{"formula": "interstitial O at the Σ9 (114)[1-10] symmetric tilt grain boundary in bcc Mo", "case": "one O atom per 0.21 nm² of boundary, pulled along its normal at 0 K with the lateral lattice held, 36-site bicrystal 4.5 Å across at its narrowest with boundaries 14 Å apart", "xc": "RPBE", "remark": "not checked against measurements; the boundary with O rearranged before its highest stress", "change in ideal tensile strength (ITS) with respect to the undoped grain boundary [%]": -19.8}
{"formula": "Pb segregated to a substitutional site at the Σ5 (210)[001] STGB in fcc Cu", "case": "0 K tensile test normal to the grain boundary with no lateral cell relaxation, one Pb atom for every 0.14 nm² of boundary, 30-site bicrystal model measuring 3.6 Å in its narrowest direction with a boundary every 12 Å", "xc": "RPBE", "remark": "not checked against measurements", "change in ideal tensile strength (ITS) with respect to the undoped grain boundary [%]": -53.8}
{"formula": "Bi substituting for Al at the Σ7 (321)[-111] symmetric tilt grain boundary in fcc Al", "case": "one Bi atom per 0.30 nm² of boundary, pulled along its normal at 0 K with the lateral lattice held, 52-site bicrystal 4.9 Å across at its narrowest with boundaries 14 Å apart", "xc": "r2SCAN", "remark": "not checked against measurements; the boundary with Bi gave way in part first, so it may depend much on the loading steps", "change in ideal tensile strength (ITS) with respect to the undoped grain boundary [%]": -37.3}
{"formula": "Ni substituting for W at the Σ9 (114)[1-10] symmetric tilt grain boundary in bcc W", "case": "one Ni atom per 0.21 nm² of boundary, pulled along its normal at 0 K with the lateral lattice held, 34-site bicrystal 4.5 Å across at its narrowest with boundaries 13 Å apart", "xc": "r2SCAN", "remark": "not checked against measurements; too small to tell from the scatter between runs", "change in ideal tensile strength (ITS) with respect to the undoped grain boundary [%]": -8.4}